| crystal | space group | system | theory | remark | result |
|---|---|---|---|---|---|
| wurtzite AlN | P63mc | Ni on Al's site, charge -1, spin 1, about Cs symmetry, nucleus: Al with 4 N at 1.84 to 1.91 Å, 3.09 Å from the atom with the most spin, mean of 2 alike | r2SCAN on HSE06 geometries | the isotropic part lacks core polarization | isotropic ²⁷Al hyperfine coupling a 6.28 MHz; axial ²⁷Al hyperfine coupling b (A∥ = a + 2b) 0.72 MHz |
| alpha-GaN | - | substitutional Si on the N site, neutral charge state with 1 unpaired electron | HSE06 | from a small supercell, whose images affect the defect strongly | distance from Si to Ga (the nearest Ga) 2.21 Å; stretching force constant between Si and Ga (the nearest Ga) 12.6 eV/Å²; distance from Si to Ga (the 2nd nearest Ga) 2.21 Å; stretching force constant between Si and Ga (the 2nd nearest Ga) 13.8 eV/Å²; distance from Si to Ga (the 3rd nearest Ga) 2.22 Å; stretching force constant between Si and Ga (the 3rd nearest Ga) 11.0 eV/Å² |
| clean θ-TaN(0001) slab terminated in Ta | - | ordered monolayer of the carboxylic acid C9H18O2 (R-COOH → RCOO* + ½ H2, R = octyl), Γ = 5.38 molecules nm⁻², 2/cell | rev-vdW-DF2 | this kind of calculation missed its lab check; such changes were mostly too negative; a carboxylate has bent over, and binds through its carbon too | change in work function on coating -1.70 eV |
| otherwise adsorbate-free InN(10-10) surface | - | reaction C2H5* + H* → C2H6(g) (recombinative desorption) at two top atoms that face each other across a trough (In-C2H5 and N-H), periodic surface cell, 1.61 nm² | r2SCAN+rVV10 | this method missed its lab check on barriers | activation barrier (from the start of the path) 1.60 eV; reverse barrier (from the adsorbed products) 0.74 eV |
| bare α-Al2O3(0001) | - | reaction Zr(NMe2)4 → Zr(NMe2)3* + NMe2* (dissociative adsorption), slab area 1.37 nm² per cell | HSE06-D3(BJ)//r2SCAN+rVV10 | - | calculated gap of the thin slab with its surface states (before the step) 6.16 eV; highest occupied level of the slab (before the step, relative to vacuum) -7.43 eV; lowest unoccupied level of the slab (before the step, relative to vacuum) -1.27 eV |
| Si-Ge bond breaking by H2O, with assistance from NH3, in the water-solvated SiH2(OH)-GeH3 cluster model of SiGe | - | associative pathway, 3 additional explicit waters, etchant concentration 1 mol/L | LC-ωPBE-D3(BJ)/SMD//B3LYP-D4 | this method missed its lab check; the change with temperature is unreliable; ωB97M-V's barriers for Ge and SiGe are far above those from measured etch rates | log10 of the Eyring rate per bond in s⁻¹ (80 °C, 1 mol/L of etchant) 2.6 |
| β-Si3N4(0001) surface terminated with 6.0 OH and 6.0 NH per nm² | - | band of the antisymmetric Si-N stretch of NH bonded to two Si (mixed with the Si-O stretch of OH bonded to Si; one mode per cell) at the reacting site before the step O-H* + HfCl4 → O-HfCl3* + HCl, supercell cross-section 1.5 nm² | PBEsol | - | mean length of the stretching bonds 1.730 Å |
| amorphous mixed oxide of indium, gallium and zinc in the atomic proportions 2:1:2 | - | O atom (bonded to 1 In, 1 Ga and 1 Zn; to 1 In and 2 Zn without the defect; 3.28 Å from the defect) at an O vacancy (charge 0; the missing O was bonded to 2 In and 1 Ga; nearest metals In at 1.5 Å, In at 2.0 Å, Ga at 2.1 Å, Ga at 3.2 Å and Zn at 3.4 Å) | LAK on r2SCAN geometries | such values missed their lab check; a learned potential made the glass | quadrupole coupling C_Q of ¹⁷O 3.37 MHz |
| Ag at the Mo/SiO2 coincidence phase boundary, (110) plane of Mo against the O-terminated (0001) plane of α-quartz SiO2 | - | substitution at the most open Mo site, coverage one solute per 1.19 nm², 17 and 6 surface cells matched, relative rotation 4.7°, SiO2 strained -0.9% and -4.3% | r2SCAN | not checked against measurements; an idealized interface, with no sites tried inside the SiO2; the partner has distorted | segregation energy from a substitutional site in bulk Mo (negative if bound) -0.37 eV |
| unmodified HfO2(001) in the monoclinic phase | - | ordered monolayer of the phosphonic acid C6H6F9O3P (R-PO(OH)2 → RPO3H* + H*, R = 1H,1H,2H,2H-perfluorohexyl, H* on a surface anion), Γ = 2.53 molecules nm⁻², 2/cell | r2SCAN+rVV10 on rev-vdW-DF2 geometries | this kind of calculation missed its lab check; such changes were mostly too negative; the surface may rebuild to a lower form; protons moved, so the layer isn't quite the equation's product; includes a rearrangement of the surface | change in work function on coating (the step in the vacuum level, with no band bending) -1.09 eV |
| P_Si substitutional defect at the Σ3 (112)/[1-10] symmetric tilt GB in fluorite CoSi2 | - | 2.89 solute atoms/nm² | LAK + Landauer transport | the same calculation in r2SCAN missed its lab check on pure metals' clean boundaries; the solute hardly binds there; the solute's site lies off the boundary plane; may not be converged | specific resistance added to the clean boundary's 0.24 fΩ m²; specific resistance 2.04 fΩ m²; mean electron reflection probability 62.2 %; Landauer conductance per area 0.3048 ×10¹⁵ S/m² |
| dissociation of adsorbed CH3OH into adsorbed CH3O and H on Rh(111) with 1.9 preadsorbed Cp ligands per nm² | - | cell cross-section 1.57 nm^2 | rev-vdW-DF2 | this method missed its lab check on clean surfaces' barriers; any barrier to entering the layer is left out | energy of the transition state relative to the gas-phase reactant 0.12 eV |